NbWO4 [Cmmm] by LAK => electronic density of states near the Fermi level (within about 0.2 eV) 0.476 states/eV per atom
CdAg [Pm-3m], on the lattice of MgAg by vdW-DF-C09 => calculated energy gap 0.0 eV; vs measured: unstrained CdAg (Pm-3m): band gap 0 eV (metallic, no gap)
Sn3S4Se2 [Cm], -2.25% biaxial strain in the (001) plane, other dimensions held by PBE+D3(BJ) (remark: doubtful) => CBM effective mass 0.31 m_0
Sr2HfZrO6 [P4/mmm] by PET-MAD-S 1.6 (machine-learned potential) => mean atomic volume 14 Å^3/atom